Calculated properties

Experiment gives unstrained VO2 (phase not stated) a band gap of 0.6 eV (insulating phase). At the PBEsol+DMFT level, rutile VO2 (strained +3% in shear between [001] and [100]) shows a calculated band gap of 0.00 eV.